Relaxed structures from a DFT study of the reaction SiHCl3* → SiCl3* + H* on Co/Si-terminated CoSi(100) precovered with 8.5 Cl per nm²

They can include metastable forms and reference structures, such as a clean host or a free molecule. Learned potentials proposed many of the starting structures, and made any amorphous part.

A slab (Cl10Co48Si48), relaxed in rev-vdW-DF2 with the first 48 atoms held:
106
Lattice="12.4992 0 0 -3.1248 9.3744 0 0 0 27.5" pbc="T T F"
Co 0 2.219 6
Co 6.25 2.219 6
Co 3.125 5.344 6
Co 9.374 5.344 6
Co 0 8.469 6
Co 6.25 8.469 6
Si 0.983 0 6.055
Si 7.232 0 6.055
Si 4.107 3.125 6.055
Si 10.357 3.125 6.055
Si 0.983 6.25 6.055
Si 7.232 6.25 6.055
Si 4.687 0.58 6.874
Si 10.937 0.58 6.874
Co 2.468 1.562 6.929
Co 8.718 1.562 6.929
Si 1.562 3.704 6.874
Si 7.812 3.704 6.874
Co -0.657 4.687 6.929
Co 5.593 4.687 6.929
Si -1.562 6.829 6.874
Si 4.687 6.829 6.874
Co 2.468 7.812 6.929
Co 8.718 7.812 6.929
Co 4.687 2.468 8.21
Co 10.937 2.468 8.21
Co 1.562 5.593 8.21
Co 7.812 5.593 8.21
Co -1.562 8.718 8.21
Co 4.687 8.718 8.21
Si 0.58 1.562 8.264
Si 6.829 1.562 8.264
Si 3.704 4.687 8.264
Si 9.954 4.687 8.264
Si 0.58 7.812 8.264
Si 6.829 7.812 8.264
Co 5.344 0 9.138
Co 11.594 0 9.138
Si 3.125 0.983 9.084
Si 9.374 0.983 9.084
Co 2.219 3.125 9.138
Co 8.469 3.125 9.138
Si 0 4.107 9.084
Si 6.25 4.107 9.084
Co -0.906 6.25 9.138
Co 5.344 6.25 9.138
Si 3.125 7.232 9.084
Si 9.374 7.232 9.084
Co 0.014 2.229 10.411
Co 6.281 2.224 10.409
Co 3.123 5.345 10.444
Co 9.371 5.349 10.449
Co 0.019 8.454 10.408
Co 6.264 8.468 10.407
Si 7.24 0 10.453
Si 4.117 3.131 10.469
Si 10.346 3.132 10.486
Si 0.991 6.227 10.515
Si 7.232 6.222 10.534
Si -2.131 9.369 10.45
Si 4.711 0.552 11.286
Si 10.946 0.561 11.289
Co 2.482 1.533 11.297
Co 8.723 1.534 11.35
Si 1.58 3.717 11.314
Si 7.819 3.7 11.348
Co -0.632 4.682 11.331
Si -1.546 6.793 11.336
Si 4.704 6.771 11.347
Co 2.47 7.785 11.329
Co 8.73 7.788 11.343
Co 5.636 4.646 11.351
Co 4.697 2.434 12.526
Co -1.506 8.726 12.539
Co 4.705 8.715 12.519
Co 10.928 2.43 12.564
Si 0.582 1.509 12.7
Co 7.906 5.627 12.747
Si 0.576 7.852 12.723
Si 6.813 7.917 12.714
Si 6.827 1.516 12.78
Si 3.772 4.626 12.777
Si 10.008 4.652 12.815
Co 1.677 5.654 12.769
Co 8.515 3.028 13.445
Co 2.168 3.053 13.406
Si 0.027 3.893 13.42
Si 3.212 0.918 13.52
Co 5.425 6.154 13.543
Si 3.261 7.258 13.547
Si 9.503 7.259 13.545
Co 2.202 9.27 13.506
Co 8.518 9.303 13.466
Co -0.83 6.105 13.598
Si 9.458 0.876 13.695
Si 6.279 3.831 13.683
Cl 7.28 6.287 14.921
Cl 1.01 5.913 14.994
Cl 2.501 1.832 15.376
Cl 9.206 3.619 15.432
Cl 4.126 6.511 15.412
Cl -2.037 6.719 15.437
Cl 8.682 0.348 15.566
Cl 11.964 0.306 15.569
Cl 5.722 3.454 15.671
Cl 2.106 9.242 15.665
